Calculated properties

Task: estimate the SevenNet-l3i5 (machine-learned potential) result for Co4N (space group Pm-3m) (+2% uniaxial strain along [001]).
Answer: energy relative to the unstrained cell 1.642 meV/atom and uniaxial stress, positive in tension 2.570 GPa

Task: estimate the r2SCAN result for stannite copper cadmium germanium selenide (space group I-42m) (-1% isotropic strain within the (001) plane).
Answer: energy relative to the unstrained cell 1.136 meV/atom and mean in-plane stress, positive in tension -0.745 GPa